Calculated properties

Sr2AlTaS6 in C2/m / r2SCAN meta-GGA / calculated band gap E_g 0.95 eV
InSb3Te6, sheet / HSE06 hybrid DFT (remark: doubtful) / E_vac − E_CBM 4.73 eV
RbKVF₆ in P2₁, no. 4 / PBE+U / highest spin moment of any atom 0.980 μB
CsCl-type CoAl / GGA-PBE / D(E) averaged from about 0.2 eV below to about 0.2 eV above E_F 0.443 states/eV per atom / mean carrier speed at the Fermi energy 3.066 10⁵ m/s / Hill shear modulus 109.7 GPa / Young's modulus E in the Hill approximation 273.4 GPa / c11 280.0 GPa / c12 129.6 GPa [observed: Young's modulus 294 GPa (B2)]
MoSeTe in Pm, no. 6, (001) plane strained biaxially by -0.8% / rev-vdW-DF2 / cell volume per atom 22.7 Å3/atom
Sc₂AlN₃ in P-3m1, no. 164 / GW (G0W0@LDA) / calculated minimum vertical band gap 2.999 eV
Sc₂Ge₂Te₅ in P-3m1, no. 164, (0001) plane strained biaxially by +3% / rev-vdW-DF2 / calculated minimum vertical band gap 0.699 eV
Mg2CdZn2O5 in R3m, R3m order with 30% unlike pairs / GGA-PBE / formation enthalpy -1.80 eV atom⁻¹
Cs₂LiGaCl₆ in P4/mmm, no. 123 / GGA-PBEsol / cell volume per atom 25.9 Å3/atom
stannite Cu₂CdGeSe₄ in I-42m, no. 121, (110) plane strained biaxially by +1.5% / r2SCAN meta-GGA / cell volume per atom 23.5 Å3/atom
TaMo₃S₅Se₃ in Pm, no. 6, uniaxial strain ε = +1.5% along [001] / GFN1-xTB (tight binding) / cell volume per atom 18.3 Å3/atom
PbAl₂TiO₆ in P4/mmm, no. 123, lattice fixed to that of PbAl₂HfO₆ / GGA-PBEsol (remark: doubtful) / harmonic mean of the directional hole effective masses 2.102 m₀
Gd₂Fe₁₂Co₃Al₂ in R-3m, no. 166 / PBE+U / formation enthalpy -0.11 eV atom⁻¹
Hg₂Cd₂S₃Se in P3m1, no. 156, lattice fixed to that of Hg₂Zn₂S₃Se / GGA-PBE / mean nearest-neighbour distance 2.491 Å / ⟨d⟩ from the Cd site to its 4 NNs 2.500 Å
Pb₂SnRuO₆ in P4/mmm, no. 123 / SevenNet-l3i5 (machine-learned potential) / lowest ω_opt(Γ) (< 0 if imaginary) -98.71 cm^-1
InAl₂PAs₂ in Imm2, no. 44, lattice fixed to that of GaAl₂PAs₂ / HSE06@PBE / calculated band gap E_g 2.11 eV